Calculated properties

ScV2N2I in P-6m2
functional: optB88-vdW
magnetic moment: 0.16 μB per atom

RuCoNi2Al4 in R-3m, +1.6% biaxial strain in the (0001) plane
functional: revPBE
magnetic moment: 0.16 μB per atom